Calculated properties

MnGaGe (P4/nmm), spins ferromagnetic by LAK → calculated bandgap 0.00 eV